## HgGeI4, sheet
GLLB-SC results
theoretical minimum direct energy gap: 2.141 eV

## CaLa2Sc (P-3m1)
DFT (PBE) results
E$_f$: 0.09 eV atom⁻¹

## Zr2SiGeO8 (Pmmm), -1.5% biaxial strain in the (010) plane, other dimensions held
HSE06@PBE results
theoretical minimum direct energy gap: 3.549 eV

## Hg$_4$SeTe$_3$ (P$\bar{4}$m2)
DFT (PBEsol) results
Hill-averaged shear modulus G$_H$: 13.60 GPa
polycrystalline Young's modulus (Hill): 36.98 GPa
second-order elastic constant C$_{11}$: 67.54 GPa
second-order elastic constant C$_{12}$: 26.60 GPa
second-order elastic constant C$_{13}$: 38.59 GPa
second-order elastic constant C$_{33}$: 52.53 GPa

## tetragonal Pb5SSeTe3 (I4mm), +0.8% uniaxial strain parallel to [001]
GFN1-xTB (tight binding) results
volume per atom: 28.3 Å³/atom

## cubic Co2FeTl (Fm-3m, cubic), fixed Co2FeAl cell
DFT (PBEsol) results
remark: doubtful
N(E) within ~0.2 eV of E$_F$: 0.426 states/eV per atom
average v$_F$: 4.452 10⁵ m/s
spin polarisation near the Fermi level: -11.57 %

## Nb$_2$TaNa$_3$O$_9$ (Amm2)
DFT-LDA results
volume per atom: 12.1 Å³/atom

## PtZrS$_2$Se$_2$, atomically thin sheet, under an in-plane biaxial strain of +0.75%
HSE06@PBE results
remark: doubtful
CBM depth below vacuum: 4.63 eV